Formula & Space group & System & Method & Remark & Result \\
\hline
hydroxylated anatase TiO2 (001) facet with 4.7 singly coordinated OH groups per nm² & - & Si atom (bonded to 2 N and 2 C) of intact adsorbed SiMe2(NMe2)2, adsorbed at a surface density of 0.78 × 10¹⁴ per cm² & r²SCAN ΔSCF on r²SCAN+rVV10 geometries & not checked against measurements; the real surface's full reconstruction is left out; at best metastable, as a reacted form is lower & Si 2p3/2 core-electron binding energy shift (ΔCEBE) relative to Si attached to 2 N and 2 C in gaseous (Me2N)2SiMe2 0.19 eV; initial-state part of the Si 2p3/2 shift (relative to Si bonded to 2 N and 2 C in gaseous SiMe2(NMe2)2) 1.27 eV; final-state (screening) part of the Si 2p3/2 shift (relative to Si bonded to 2 N and 2 C in gaseous SiMe2(NMe2)2) -1.08 eV \\
MgZnO2 (Pmc21) with 6.25% of the Zn sites occupied by Si (1.3×10²¹ cm⁻³) & - & ordered alloy, periodic dopants in charge state q = 0, undoped lattice parameters from r2SCAN, w/o SOC & HSE06 on r²SCAN geometries & this method missed its lab check & calculated Eg(charged) − Eg(neutral) for the undoped host with as many extra electrons in jellium -0.300 eV; upward shift of the absorption onset energy (pristine host, same electron density, uniform neutralising background) 1.419 eV; m*e,opt of the undoped host at matched carrier density with jellium compensation 0.548 m_e; unscreened Drude plasma energy with the dopants replaced by jellium at the same free-electron density 2.58 eV \\
cyclo[C(CH2CH3)(SiCl2)CHCHCHCH]* → (EtCp)* + SiCl2* on the Ni/Si-terminated NiSi(010) surface (axes b < a < c) & - & - & r²SCAN+rVV10//rev-vdW-DF2 & the same calculation in rev-vdW-DF2 missed its lab check & activation energy (Ea) relative to the adsorbed reactant state 1.17 eV \\
CF4 adsorbed on Cl-terminated Si(111), with one Cl on each top Si atom & - & 0.87 intact molecules per nm² & HSE06-D3//r²SCAN+rVV10 & not checked against measurements & electronic adsorption energy ΔE_ads, exothermic negative -0.11 eV \\
β-Si3N4(10-10) (bare, then 2 N exchanged for 3 O, 0.8/nm²) & - & recoil ejection of Si from the surface, kick along the outward normal to Si, 3 Si-N and 1 Si-O bonds to the surface, 2.20 Å below the highest atom, 1.32 nm² cell at 0 K & r²SCAN molecular dynamics & not checked against measurements; from the kinematics of one elastic head-on hit from behind, so not a sputtering threshold & min. He ion impact energy for threshold recoil 49.6 eV; min. Ne ion impact energy for threshold recoil 22.3 eV; min. Ar ion impact energy for threshold recoil 22.4 eV; min. Kr ion impact energy for threshold recoil 28.8 eV; min. Xe ion impact energy for threshold recoil 37.3 eV; threshold electron energy for knock-on ejection 227 keV \\
amorphous Ta50N32O18 with one Ta atom replaced by Ge & - & averaged over sites & RPBE on r²SCAN geometries & not checked against measurements; a learned potential made the glass & formation energy of the substitutional atom, bulk Ge and Ta references 1.58 eV \\
In4AsP3 & P-43m, no. 215 & interstitial potassium (K_{i}), ordered alloy & DD-RSH-CAM & - & distance between K and its nearest neighbor In in the +1 charge state 2.89 Å \\
initially bare α-Al2O3(1-102) with 6.6 × 10¹⁴ O atoms/cm² each replaced by 2 Br & - & reaction O(surface) + Br2(g) → 2 Br(surface) + 1/2 O2(g), 1.22 nm² supercell & HSE06//r²SCAN+rVV10 & not checked against measurements; a rebuilt layer, which a real surface needn't reach & average reaction energy from zero to this coverage 1.20 eV \\
Sc/P co-substituted Pca2₁ Hf0.5Zr0.5O2 (Sc on 9.38% of cation sites, P on 9.38% of cation sites) & - & zero stress, one Hf13Zr13Sc3P3O64 special quasirandom structure (SQS) & DFT-HSE06 & - & mean static dielectric constant at fixed strain 23.5; static k value along the long a-axis at fixed strain 19.4; static relative permittivity εr along the b axis at constant strain 25.1; static dielectric constant along the polar c axis at fixed strain 25.8 \\
amorphous mixed oxide of indium, gallium and zinc in the atomic proportions 1:3:2 & - & O atom (neighbours Ga at 1.91 Å (which has 4 O), Zn at 1.96 Å (4 O), Zn at 2.11 Å (4 O), In at 2.20 Å (5 O); 2.18 Å from the defect) at an O vacancy (charge +2; the missing O was bonded to 3 Ga and 1 Zn; nearest metals Ga at 2.1 Å, Ga at 2.3 Å, Ga at 2.3 Å, Zn at 2.4 Å and Ga at 3.0 Å), smeared by 1 eV, energy axis anchored to the peak position measured for ZnO & LAK with a full core hole on r²SCAN geometries & not checked against measurements; a learned potential made the glass & peak absorption cross section at the oxygen K edge (1st peak out of 3) 1.03 Mb; O K-edge XAS peak cross-section (peak 2 of 3) 0.72 Mb; photoabsorption cross-section σ at the 3rd of 3 O K-edge peaks 0.55 Mb \\
amorphous oxide of Ga and Zn in the atomic ratio 2:1 & - & Ga atom (bonded to 4 O at 1.83 to 1.86 Å), non-defective cell, melt-quench realization 8 & HSE06 on r²SCAN geometries & such values missed their lab check; a learned potential made the glass & C_Q(⁷¹Ga) 10.3 MHz \\
amorphous mixed oxide of indium, gallium and zinc in the atomic proportions 2:1:3 & - & Ga atom (neighbours O at 1.81, 1.83, 1.88 and 1.98 Å; nearest metal In at 2.99 Å; 2.44 Å from the defect) at interstitial H (charge +1; as a hydroxyl; nearest metals Ga at 2.4 Å, Zn at 2.6 Å, Zn at 2.7 Å, In at 2.7 Å and Ga at 3.0 Å) & HSE06 ΔSCF on r²SCAN geometries & not checked against measurements; a learned potential made the glass; without the cell's charged background, about 0.2 eV higher per unit of positive charge & Ga 2p chemical shift in binding energy, referenced to the average of all Ga sites in the defect-free film 0.25 eV \\
C on Si's site near the interface of nitrided SiO2 on 4H-SiC(11-20) & - & 0.9 Å into the 4H-SiC from interface 1, at a site bonded to 1 C + 2 N + 1 O & DFT-HSE06 & one site in one model; one charge is only metastable; this method missed its lab check; includes rebonding & vertical -1 → 0 trap level referenced to the VBM of 4H-SiC 2.22 eV; E_relax after vertical transition (-1 → 0) 1.19 eV; ΔQ between the relaxed geometries of charge states 0 and -1 4.7 amu^½ Å \\
amorphous In-Ga-Zn oxide (In:Ga:Zn = 10:1:1) & - & O atom (bonded to 4 In; 3.06 Å from the defect) at an O vacancy (charge 0; the missing O was bonded to 3 In; nearest metals In at 2.1 Å, In at 2.2 Å, In at 2.8 Å, In at 3.6 Å and In at 3.6 Å) & HSE06 on r²SCAN geometries & such values missed their lab check; a learned potential made the glass; it may ionize in a larger cell; includes a lasting rearrangement of the glass & C_Q (e²qQ/h) of ¹⁷O 3.04 MHz \\
rutile SnO2 & P4_2/mnm, no. 136 & zinc dopant on a tin site (Zn_{Sn}), charge -1, spin 1/2, about Cs symmetry, nucleus: Sn with 6 O at 2.01 to 2.08 Å, 4.69 Å from the atom with the most spin & DFT-HSE06 & - & local spin population from Voronoi analysis 0.000 electrons \\
chlorine substituting for oxygen in amorphous gallium zinc oxide with Ga:Zn = 1:2 & - & - & HISS & a learned potential made the glass; not checked against measurements; some of its traps are shallow in r2SCAN, and may ionise in a larger cell & σ[ε(+1/-1)], site-to-site 0.29 eV \\
aqueous reaction in which H2O2 oxidizes SiH2(OH)-H at its Si–H bond & - & with 3 extra water molecules treated explicitly, 1 mol L⁻¹ etchant, oxidation via a multistep mechanism & ωB97M-V/C-PCM//B3LYP-D4 & this method missed its lab check & ΔG of the reactant complex vs. separated reactants (25 °C) 22.7 kJ mol⁻¹; Gibbs energy of the addition intermediate at 25 °C measured from the isolated reactants 82.3 kJ mol⁻¹; Gibbs energy at 25 °C of the second activated complex (formation of H–O, scission of Si–H and O–O, transfer of hydrogen) taking the separated reactants as zero 113.2 kJ mol⁻¹; relative Gibbs energy of the post-reaction complex (25 °C, separated reactants as zero) -429.8 kJ mol⁻¹ \\
cleavage of the Si-N bond in SiH(OH)2-NHSiH3 (Si3N4 cluster model) by aqueous F⁻ in the presence of NH4⁺ & - & 1 M pre-complexed etchant, +3 explicit H2O, associative route & PBE0-D3(BJ)/SMD//B3LYP-D4 & this method missed its lab check & relative Gibbs energy of the post-reaction complex (25 °C, separated reactants as zero) -13.4 kJ mol⁻¹ \\
OH-terminated α-cristobalite SiO2(101) bearing 4.9 single Si–OH groups per square nanometer & - & O atom (in a molecule with no bond to the surface; bonded to H and C; accepting an H bond from O, donating an H bond to O; one of 2 alike) of intact adsorbed ethylene glycol, adsorbed at a surface density of 0.61 × 10¹⁴ per cm² & HSE06 ΔSCF on r²SCAN+rVV10 geometries & not checked against measurements & core-level O 1s binding-energy shift (relative to O bonded to H and C in gaseous glycol, a mean over 2 such atoms) 0.13 eV \\
amorphous In-Zn oxide (In:Zn = 5:1) & - & O atom (bonded to 4 In; 2.88 Å from the defect) at an O vacancy holding two H (charge +2; as one H on metal and a hydroxyl; the missing O was bonded to 3 In; nearest metals In at 1.9 Å, In at 2.2 Å, In at 2.7 Å, In at 3.1 Å and In at 3.3 Å) & DFT-r2SCAN & not checked against measurements; a learned potential made the glass; without the cell's charged background, about 0.2 eV higher per unit of positive charge; with the core hole its sign may differ & O 1s binding energy shift without final-state effects, relative to the O average in the defect-free film 0.15 eV; initial-state O 1s core-level shift (CLS) from the same atom's binding energy in the pristine structure 0.13 eV \\
amorphous oxide of In and Ga in the atomic ratio 1:2 & - & O atom (bonded to 1 In and 3 Ga; 2.70 Å from the defect) at an O vacancy holding one H (charge -1; as H on metal; the missing O was bonded to 3 Ga; nearest metals Ga at 1.9 Å, Ga at 2.2 Å, Ga at 2.5 Å, Ga at 2.5 Å and Ga at 2.9 Å) & DFT-r2SCAN & such values missed their lab check; a learned potential made the glass; metals trap two of the electrons, and in HSE06 such forms are almost never as stable as charge +1; includes a lasting rearrangement of the glass & C_Q (e²qQ/h) of ¹⁷O 3.70 MHz; quadrupolar asymmetry parameter ηQ 0.60 \\
orthorhombic (Pca2_1) ZrO2(001) ferroelectric capacitor with N-terminated MoN(0001) electrodes at zero bias & - & monodomain ferroelectric 8 cation layers thick, NiAs-phase MoN strained to be commensurate with it, sharp interfaces, zero of polarization at cubic fluorite & PBEsol on r²SCAN+rVV10 geometries & the same calculation in r2SCAN+rVV10 missed its lab check; the electrode is strained by up to 7.6%; an electrode reconstructed; includes any change in the interface's bonding & ferroelectric modulation of the electron barrier height (polarisation away from minus towards the electrode) -1.64 eV \\
the transition state of the gas-phase protolysis SiH(N(CH3)2)3 + HCOOH → SiH(N(CH3)2)2(OCHO) + HN(CH3)2 & - & singlet path & ωB97X-D3(BJ) & - & H···N separation in the nascent bond 1.16 Å; MBO(H···N) for the bond being formed 0.60 \\
amorphous Ga2O3 & - & Ga atom (bonded to 4 O; 3.87 Å from the defect) at an O vacancy holding one H (charge -1; as H on metal; the missing O was bonded to 3 Ga; nearest metals Ga at 1.7 Å, Ga at 1.7 Å, Ga at 2.0 Å, Ga at 3.3 Å and Ga at 3.3 Å) & HSE06 on r²SCAN geometries & such values missed their lab check; a learned potential made the glass; metals trap two of the electrons; the sign means little, as η is near 1 & C_Q(⁷¹Ga) -21.6 MHz \\
amorphous mixed oxide of indium, gallium and zinc in the atomic proportions 5:1:3 & - & O atom (bonded to 2 In and 2 Zn at 1.97 to 2.19 Å), non-defective cell, melt-quench realization 5 & HSE06 on r²SCAN geometries & such values missed their lab check; a learned potential made the glass & C_Q (e²qQ/h) of ¹⁷O 2.91 MHz \\
cubic ZnSe & - & titanium dopant on a zinc site (Ti_{Zn}), total magnetic moment 0 μB for q = +2 and 1 μB for q = +1 & DD-r²SCAN & - & (2+/+) level relative to the valence band maximum 0.46 eV; (2+/+) level's depth below the conduction band minimum 2.35 eV \\
amorphous Ga-Zn oxide (Ga:Zn = 1:1) & - & Ga atom (bonded to 4 O; 3.86 Å from the defect) at an O vacancy holding one H (charge +1; as H on metal; the missing O was bonded to 2 Ga and 2 Zn; nearest metals Ga at 1.8 Å, Ga at 2.1 Å, Zn at 2.4 Å, Zn at 2.4 Å and Zn at 3.5 Å) & LAK on r²SCAN geometries & such values missed their lab check; a learned potential made the glass & C_Q(⁷¹Ga) -23.8 MHz \\
a-Na2Si2O5 & - & one triplet O2 molecule, at one cell's bottleneck, in a ring of 2 Na, 5 Si and 7 O atoms, centred 2.02 Å from the nearest atom of the undisturbed glass, closest contact O to O 2.37 Å & transition-state theory on r²SCAN+rVV10 & not checked against measurements; a learned potential made the glass; bonds of the glass change; the search can miss sites where the gas takes an electron or reacts; a lower path may be missing; uncertain by an order of magnitude or more; a real film may be far more permeable & log₁₀ gas permeability in mol·m/(m²·s·Pa), that cell, dilute limit, 25 °C -42.2; log₁₀ gas permeability in mol·m/(m²·s·Pa), that cell, dilute limit, 200 °C -32.3; log₁₀ gas permeability in mol·m/(m²·s·Pa), that cell, dilute limit, 400 °C -27.2 \\
(001) SnF4 & - & reaction Sn(C2H5)3* + F* → Sn vacancy + SnF(C2H5)3(g) at a top Sn atom (originally bonded to 6 F), 1.65 nm² supercell & rev-vdW-DF2//r²SCAN+rVV10 & not checked against measurements; a state may be metastable & desorption energy of the etching product 2.26 eV \\
Ge(100)-(2×1) surface made up of H–Ge–Ge–OH dimers with all OH groups on one side of the row & - & band of the Hf-N stretch of N bonded to two C and Hf (mixed with the N-C stretch of CH2 bonded to C and N; the 2nd highest in wavenumber of 3 such; one mode per cell) at the reacting site after the step O-H* + Hf(NEtMe)4 → O-Hf(NEtMe)3* + HNEtMe, 1.3 nm² surface cell & DFT-PBEsol & not checked against measurements; the product may have lower forms; rough, from few k-points & integrated IR absorption intensity per cell, summed over both in-plane polarisations 41 km/mol \\
heavily zinc-doped germanium (Fd-3m, 3.12% of sites substituted, 1.4×10²¹ cm⁻³) & - & periodically doped with neutral impurities, r2SCAN cell parameters from before doping, excluding SOC, CB edge read at the L point & TASK on r²SCAN geometries & not checked against measurements & shift caused by doping in the lowest of the levels split from the top of the valence band -1.043 eV; spectral weight of the lowest VBM-derived level 9 %; energy of the second-lowest VBM-derived level in the doped crystal relative to the undoped VBM 0.356 eV; weight of the second-lowest split VBM level in the spectral function 89 % \\
clean InAs(001)-β2(2×4) & - & reaction AsH3(g) → AsH2* + H* (dissociative adsorption; AsH2 goes to the In atom and H to the As atom) at a threefold atom at the trench's edge and the dimer atom that it bears (bare In and bare As), 2.96 nm² supercell & transition-state theory on r²SCAN+rVV10 & this method missed its lab check on barriers & log10(rate/s⁻¹) per free site from the gas at 1 Torr, 400 °C -0.9; log10(rate/s⁻¹) per free site from the gas at 1 Torr, 550 °C -0.2; log10(rate/s⁻¹) per free site from the gas at 1 Torr, 700 °C 0.3; log10 of the surface reaction rate constant in s⁻¹, starting from the adsorbed state, at 400 °C 5.1; log10 of the surface reaction rate constant in s⁻¹, starting from the adsorbed state, at 550 °C 6.4; log10 of the surface reaction rate constant in s⁻¹, starting from the adsorbed state, at 700 °C 7.2 \\